{"formula": "AlBN2", "sg": "P3m1", "case": "biaxially strained by -1% in the (0001) plane", "xc": "PBEsol", "frequency of the lowest Γ-point optical mode (negative values denote imaginary frequencies) [1/cm]": 300.8, "mean electronic dielectric constant ε_∞": 4.940}
{"formula": "CuPt-ordered In2PAs", "sg": "R3m", "xc": "optB86b-vdW", "volume [Å3/atom]": 27}